DFT results

1. cubic SiC (F-43m), interstitial C at the Si-core 90° Lomer dislocation, Burgers vector 1/2⟨110⟩, line along ⟨110⟩, glide plane (001), core structure: 5/7 ring, one defect per 12.3 Å of line: r2SCAN (remark: the crystal between the cell's cores is strongly sheared) core-centre distance of the minimum-energy site, charge +1 0.7 Å, excess Voronoi volume of its most stable site in the clean dislocation core, for charge state +1 15.2 %